DFT results

r²SCAN gives IrGa4Al [I4/mcm] an elastic constant (C11) of 176 GPa, an elastic constant (C12) of 45.5 GPa, an elastic constant (C13) of 82.0 GPa, an elastic constant (C33) of 258 GPa, an elastic constant (C44) of 17.3 GPa and an elastic constant (C66) of 63.9 GPa.
r²SCAN predicts that CaMgAgIn [F-43m] has an elastic constant (C11) of 59.3 GPa, an elastic constant (C12) of 42.1 GPa and an elastic constant (C44) of 25.4 GPa.
r²SCAN predicts that Sc4Al3Si [Pmm2] has an elastic constant (C11) of 123 GPa, an elastic constant (C12) of 75.5 GPa, an elastic constant (C13) of 39.1 GPa, an elastic constant (C22) of 96.7 GPa, an elastic constant (C23) of 49.9 GPa and an elastic constant (C33) of 180 GPa.
r²SCAN predicts that La6C2O2N [C2/m] has an elastic constant (C44) of 44.0 GPa, an elastic constant (C55) of 47.7 GPa, an elastic constant (C66) of 49.2 GPa, an elastic constant (C15) of -1.4 GPa, an elastic constant (C25) of 1.5 GPa and an elastic constant (C35) of 0.7 GPa.
r²SCAN+rVV10 predicts that AuSn4P2 [C2/m] has an elastic constant (C44) of 18.1 GPa, an elastic constant (C55) of 30.9 GPa, an elastic constant (C66) of 17.2 GPa, an elastic constant (C15) of -7.6 GPa, an elastic constant (C25) of -2.8 GPa and an elastic constant (C35) of -7.8 GPa.
r²SCAN predicts that Hf2Pt3Cu [P4mm] has an elastic constant (C11) of 249 GPa, an elastic constant (C12) of 177 GPa, an elastic constant (C13) of 139 GPa, an elastic constant (C33) of 345 GPa, an elastic constant (C44) of 68.8 GPa and an elastic constant (C66) of 125 GPa.
r²SCAN gives Y6AlS5 [C2/m] an elastic constant (C44) of 71.6 GPa, an elastic constant (C55) of 71.7 GPa, an elastic constant (C66) of 53.7 GPa, an elastic constant (C15) of -23.8 GPa, an elastic constant (C25) of 23.3 GPa and an elastic constant (C35) of 0.6 GPa.
r²SCAN predicts that CaCO3-IIIb [P-1] has an elastic constant (C44) of 19.8 GPa, an elastic constant (C55) of 35.4 GPa, an elastic constant (C66) of 38.7 GPa, an elastic constant (C14) of 6.5 GPa, an elastic constant (C15) of -26.2 GPa and an elastic constant (C16) of -24.8 GPa.
r²SCAN gives Cu5Au4Al [P-1] an elastic constant (C11) of 216 GPa, an elastic constant (C12) of 115 GPa, an elastic constant (C13) of 128 GPa, an elastic constant (C22) of 217 GPa, an elastic constant (C23) of 129 GPa and an elastic constant (C33) of 212 GPa.
r²SCAN gives Sc3Nb2WC6 [C2/m] an elastic constant (C11) of 508 GPa, an elastic constant (C12) of 119 GPa, an elastic constant (C13) of 123 GPa, an elastic constant (C22) of 508 GPa, an elastic constant (C23) of 124 GPa and an elastic constant (C33) of 474 GPa.
r²SCAN predicts that KH2PO4 [P21/c] has an elastic constant (C11) of 44.8 GPa, an elastic constant (C12) of 20.2 GPa, an elastic constant (C13) of 24.8 GPa, an elastic constant (C22) of 69.7 GPa, an elastic constant (C23) of 1.9 GPa and an elastic constant (C33) of 38.0 GPa.
r²SCAN+U predicts that SrMg14FeO16 [Pmmm] has an elastic constant (C11) of 271 GPa, an elastic constant (C12) of 91.2 GPa, an elastic constant (C13) of 84.3 GPa, an elastic constant (C22) of 299 GPa, an elastic constant (C23) of 96.7 GPa and an elastic constant (C33) of 285 GPa.
r²SCAN predicts that Ca3Zn4Ga2 [C2/m] has an elastic constant (C11) of 96.6 GPa, an elastic constant (C12) of 28.6 GPa, an elastic constant (C13) of 21.4 GPa, an elastic constant (C22) of 129 GPa, an elastic constant (C23) of 28.2 GPa and an elastic constant (C33) of 89.4 GPa.
r²SCAN gives HP-KB3O5 [C2/c] an elastic constant (C44) of 52.8 GPa, an elastic constant (C55) of 62.6 GPa, an elastic constant (C66) of 86.5 GPa, an elastic constant (C15) of -57.2 GPa, an elastic constant (C25) of -22.9 GPa and an elastic constant (C35) of -37.1 GPa.
r²SCAN gives CaFe2O4-type SrY2O4 an elastic constant (C44) of 71.8 GPa, an elastic constant (C55) of 61.9 GPa and an elastic constant (C66) of 59.6 GPa.
r²SCAN gives La2Cu4AlGe3 [P-4m2] an elastic constant (C11) of 179 GPa, an elastic constant (C12) of 44.3 GPa, an elastic constant (C13) of 77.5 GPa, an elastic constant (C33) of 146 GPa, an elastic constant (C44) of 72.7 GPa and an elastic constant (C66) of 53.7 GPa.